DFT results

scalar-relativistic MP2 run on an isolated pair of neutral Al and Ar atoms, lowest electronic state found, relative to the separate atoms (remark: not checked against measurements; less sure, as one determinant describes the pair poorly) finished: interatomic potential at 0.3 Å = 2108.1 eV
scalar-relativistic Hartree-Fock run on nickel–krypton neutral-atom pair in isolation, lowest electronic state found, relative to the separate atoms (remark: not checked against measurements) finished: interatomic potential at 1.2 Å = 46.43 eV, interatomic potential at 1.3 Å = 31.62 eV, interatomic potential at 1.4 Å = 22.13 eV, interatomic potential at 1.5 Å = 15.66 eV, interatomic potential at 1.6 Å = 11.05 eV, interatomic potential at 1.8 Å = 6.025 eV